Simulation summary

## (101) tetragonal rutile SnO$_{2}$ surface, film thickness 5.3 Å
HSEsol results
calculated band-gap energy: 2.37 eV
expt.: SnO2 (P42/mnm): band gap 3.5 eV (n-type electrode)